Computed values

non-crystalline SiCN hydrogenated to 21 at.% H (cell formula Si46N32C26H28), one H2O molecule / rev-vdW-DF2 on r2SCAN+rVV10 geometries (remark: not checked against measurements; the glass is a bond-switching model; for the intact gas, which may also react with the glass) / incorporation energy at the lowest-energy site (relative to the isolated gas species, negative if bound, median of 5 supercells) -0.72 eV
normal-density amorphous SiO2 generated by bond switching, one Ne atom / r2SCAN+rVV10 (remark: the glass is a bond-switching model) / incorporation energy at the lowest-energy site (relative to the isolated gas species, negative if bound, median of 5 supercells) -0.15 eV / energy of solution from the free gas into the most stable site, zero-point energy included (negative if bound, median of 5 simulation cells) -0.14 eV